First-principles data

1. the aqueous cleavage of the Si-H bond of Si(OSiH3)3-H (a cluster model of silicon's native oxide) by HF2⁻ with NH4⁺, 3 further explicit waters, etchant at 1 mol/L, its parts already together, associative path: LC-ωPBE-D3(BJ)/SMD//B3LYP-D4 (remark: this method missed its lab check) free energy of the pre-reaction complex with respect to the isolated reactants at 25 °C 35.2 kJ/mol, Gibbs free energy of the first transition state (Si-F bond formation) relative to the separated reactants at 25 °C 56.1 kJ/mol, ΔGIM relative to the sum of the isolated reactants (adduct intermediate, T = 25 °C) 40.0 kJ/mol, Gibbs energy of the second transition state relative to the separated reactants (Si-F forms, Si-H breaks and H transfer, 25 °C) 81.2 kJ/mol, product-complex free energy at 25 °C, referenced to the free reactants -72.5 kJ/mol
2. α-aluminum oxide, yttrium-on-aluminum substitution (Y_Al), charge +1, spin 1/2, about C1 symmetry, nucleus: Al with 6 O at 1.84 to 1.98 Å, 1.88 Å from the atom with the most spin: HSE (remark: the isotropic part lacks core polarization) principal ²⁷Al hyperfine coupling of smallest magnitude -15.8 MHz, intermediate-magnitude principal value of the ²⁷Al hyperfine tensor -18.2 MHz, ²⁷Al principal hyperfine constant Aii (largest in magnitude) -18.8 MHz
3. amorphous InGaZnO4 with a low mass density of 5.24 g cm⁻³, In atom (bonded to 4 O at 2.03 to 2.11 Å), quenched sample no. 1, free of defects: r2SCAN with semicore states (remark: such values missed their lab check, which had only other elements; a learned potential made the glass) quadrupole coupling constant C_Q of ¹¹⁵In 302 MHz
4. amorphous Ga-Zn oxide (Ga:Zn = 2:1), O atom (bonded to 1 Ga and 2 Zn at 1.82 to 1.96 Å), defect-free, quenched sample 2: r2SCAN with semicore states (remark: such values missed their lab check; a learned potential made the glass) ¹⁷O NMR quadrupolar coupling parameter C_Q 6.03 MHz
5. aq. reaction producing H2O + GeHCl(GeH3)2 from HCl + GeH(OH)(GeH3)2, solutes in molecular (undissociated) form, 1 M in pure water, implicit solvation only: ωB97M-V/C-PCM//B3LYP-D4 (remark: checked against only a few measurements) ΔG_rxn at 25 °C -51.6 kJ/mol
6. a-Ta2O5 with a surface OH coverage of 4.7 per nm², reaction HfCp(OMe)3 → Hf(C5H5)(OMe)2* + OMe* (HfCp(OMe)3 = (cyclopentadienyl)trimethoxohafnium), 1.27 nm² supercell, gas pressure 10 Pa: transition-state theory on r2SCAN+rVV10 (remark: this method missed its lab check on sticking probabilities; crowded by its periodic images; includes a rearrangement of the surface; one patch of a glass that a learned potential made; the product can fall back, so it assumes a further step that takes 1 s; the saddle may be that of another motion; the slab has a lower form; with estimated vibrations) log10 of the net rate per site in s⁻¹ at 150 °C, ignoring competing reactions 0.6, log10 of the net rate per site in s⁻¹ at 250 °C, ignoring competing reactions 0.6, log10 of the net rate per site in s⁻¹ at 350 °C, ignoring competing reactions -1.8, log10 of the net rate per site in s⁻¹ at 450 °C, ignoring competing reactions -4.2
7. S substituting for Si at the coincidence interface of Si-terminated CoSi2(111) with N-terminated wurtzite AlN(000-1), one solute atom per 1.10 nm², matched at 9:13 surface cells, rotated by 13.9°, AlN strained by 0.7% and 0.7%: RPBE (remark: not checked against measurements; an idealized interface, with no sites tried inside the AlN) solute binding energy at the most stable site relative to a substitutional site in bulk CoSi2, negative if bound -0.75 eV
8. O-for-Se substitution in suspended single-layer SnSe with puckered (phosphorene-like) structure: r2SCAN+rVV10 + SOC (remark: an unsure charge correction; such values missed their lab check) transition level (2+/0) above Ev -0.40 eV, transition level (2+/0) below Ec 1.70 eV, charge-state transition energy E(+2/0) on the absolute vacuum scale -5.04 eV
9. decomposition of adsorbed WO(OH)Cl2 to adsorbed WOCl2 and adsorbed OH on the W(110) surface: optB88-vdW//rev-vdW-DF2 (remark: the same calculation in rev-vdW-DF2 missed its lab check; further bonds break past the saddle) reaction barrier measured from the adsorbed reactant 0.72 eV
10. gas-phase reaction Al(CH3CH(CH3)O)(CH3)2 + Si(O)(OSiH3)3 → Al(CH3C(CH3)O)(CH3)2 + Si(OH)(OSiH3)3, second reactant: a molecular model of a non-bridging oxygen, which is an Si-O radical; surface modeled: silica: PW6B95-D3(BJ)//ωB97X-D3(BJ) (remark: not checked against measurements; the pair has a much lower bound form, so the molecule may stay on the site instead) enthalpy of reaction at 298 K -124.5 kJ/mol
11. trigonal Ta2C (tantalum hemicarbide) (P-3m1, #164), tantalum vacancy diffusion, diffusion of the material's own atoms: r²SCAN (remark: not checked against measurements; activation energies built on it missed their lab check) activation energy for migration within the (001) plane 3.12 eV, upper-bound activation energy for migration in three dimensions 6.02 eV
12. Au(111) with 3.4 Cl per nm² on its terrace, etch step *AuCl + *Cl → AuCl2(g) (the Au is an adatom, and takes Cl from the terrace), 1.16 nm² cell: RPBE//r2SCAN+rVV10 (remark: not checked against measurements; the open-shell product is less sure) energy of reaction with the products at infinite separation 0.36 eV, energy to desorb the gaseous product 1.13 eV, energy cost of releasing the gaseous product from its lowest adsorbed form found 1.14 eV
13. gas-phase dissociative ionization e⁻ + Nb(NtBu)(OH)2 → Nb(NtBu)(OH) + OH⁺ + 2 e⁻: r2SCAN-D4//ωB97X-D3(BJ) (remark: not checked against measurements; a ground state's spin is unsure) 0 K thermochemical limit for the reaction 18.27 eV
14. polar orthorhombic (Pca21) ZrO2 with In on 3.12% of the cation sites and Nb on 3.12% of the cation sites, stress-free, one quasi-random Zr30InNbO64 cell: LDA (remark: not checked against measurements) ⟨ε∞⟩ 5.54
15. gas-phase dissociation ZrEtCl3 → ZrCl3 + C2H5: r2SCAN-D4//ωB97X-D3(BJ) (remark: not checked against measurements) bond strength (BDE, 0 K) 2.64 eV
16. Pca2_1 ZrO2 (010) slab in vacuum (2 cation layers), bulk polarization along c, pristine surfaces: HSE06 on r2SCAN+rVV10 geometries (remark: not checked against measurements) bulk energy difference ΔE, parent phase minus monoclinic (P21/c) phase 62.7 meV per cation
17. gas-phase abstraction Co(tmeda)Cl2 + SiH3 → Co(tmeda)Cl + SiH3Cl, tmeda: tetramethylethylenediamine: PW6B95-D3(BJ)//ωB97X-D3(BJ) (remark: the same calculation in ωB97M-V missed its lab check on activation energies; the saddle lies below the separated products) ΔH‡(298 K) relative to separated reactants on the triplet surface -73.4 kJ/mol
18. (0001) surface of ruthenium with one adatom, reaction RuCl2(PMe3)* + PMe3(g) → RuCl2(PMe3)2* at the added Ru atom (originally bonded to 3 Ru), 1.57 nm² surface cell: RPBE//r2SCAN+rVV10 (remark: not checked against measurements; a state may be metastable; its electronic state is in doubt) ΔE_rxn for the ligand-uptake step -0.52 eV
19. In2O3 (Ia-3) with Ti on 3.12% of the In sites (9.5×10²⁰ cm⁻³), periodic array of neutral dopants, site beside 6 O, at the undoped r2SCAN lattice, site symmetry 2, no spin-orbit coupling: LAK on r2SCAN geometries (remark: not checked against measurements; another form is close in energy, and other methods may prefer it) free electrons per dopant 1
20. the gas-phase reaction Al(CH3CH(CH2)CH3)Br2 → AlHBr2 + CH3C(CH2)CH3: ωB97M(2)//PBE0-D3(BJ) (remark: the same calculation in ωB97M-V missed its lab check on main-group barriers) one-step enthalpy of activation, 298 K 119.4 kJ/mol
21. pre-reactive complex for the protonolysis reaction Al(C2H5)3 + HCOOH → Al(C2H5)2(HCOO) + C2H6 in the gas phase, 2S+1 = 1: ωB97X-D3(BJ) distance between the Al and C atoms whose bond is broken in the reaction 2.01 Å, Al–C Mayer BO (bond cleaved in the reaction) 0.90, distance between the H and O atoms whose bond is broken in the reaction 1.00 Å, H–O Mayer BO (bond cleaved in the reaction) 0.88, aluminum–oxygen distance for the bond that the reaction forms 2.00 Å, Mayer bond order (MBO) of the Al–O bond created during the reaction 0.45
22. (0001) face of beta-Si3N4 bearing 6.0 NH2 and 6.0 NH species per square nanometre, Zr atom (in C6H18N3Zr; bonded to 3 N, and to 2 N of the surface) of the adsorbed product of the step N-H* + Zr(NMe2)4 → N-Zr(NMe2)3* + HNMe2, adsorption density 0.67 nm⁻²: r2SCAN ΔSCF on r2SCAN+rVV10 geometries (remark: not checked against measurements; the product may have lower forms; less sure for a transition metal in a compound) core-level Zr 3d5/2 binding-energy shift (relative to Zr bonded to 4 N in gaseous Zr(NMe2)4) -1.04 eV, initial-state part of the Zr 3d5/2 shift (relative to Zr bonded to 4 N in gaseous Zr(NMe2)4) -0.14 eV, final-state (screening) part of the Zr 3d5/2 shift (relative to Zr bonded to 4 N in gaseous Zr(NMe2)4) -0.90 eV
23. W5Si3 (I4/mcm), stoichiometric crystal: RPBE + transition-state theory with r2SCAN vibrations (remark: the same calculation in r2SCAN missed its lab check on diffusion in compounds; leaves out a mechanism that could be faster; a lower path may exist) Ea of W net-transport diffusivity (not tracer) at 300 °C, ∥ c 3.08 eV, log₁₀ of the c-axis W diffusivity for net mass transport (not the tracer diffusivity) in cm²/s at 100 °C -42.7, log₁₀ of the c-axis W diffusivity for net mass transport (not the tracer diffusivity) in cm²/s at 300 °C -28.2, log₁₀ of the c-axis W diffusivity for net mass transport (not the tracer diffusivity) in cm²/s at 400 °C -24.2
24. 6-atom molybdenum nucleus on clean θ-TaN(0001) (Ta-terminated), lowest total energy among the structures sampled, no cluster-surface reaction: GGA-PBEsol (remark: the same calculation in r2SCAN+rVV10 missed its lab check; a larger cell may hold a lower, longer shape) Eb = [n E_adatom/slab − E_cluster/slab − (n − 1) E_slab]/n 0.56 eV, energy to remove one atom from the cluster as an isolated adatom 0.67 eV, E/atom above the bulk metal 0.66 eV, Eb = (E_slab + n E_atom − E_cluster/slab)/n 6.46 eV, dissociation energy into adsorbed 4-atom and 2-atom clusters 0.21 eV, dissociation energy into adsorbed 3-atom and 3-atom clusters 0.78 eV